Simulation summary

Formula, Functional, Effective work function [eV]
TiN/HfO2(1.9 nm)/SiO2(0.7 nm) MOS structure whose oxygen and contact planes respectively contain 3 N and 4 Ga, PBEsol interface line-up with HSE06 oxide band edges, 4.74
"WC/HfO2/SiO2 stack (t_HfO2 = 2.4 nm, t_SiO2 = 0.7 nm) with 1 cap-plane Sc and 3 oxygen-plane N atoms", PBEsol interface line-up with HSE06 oxide band edges, 4.56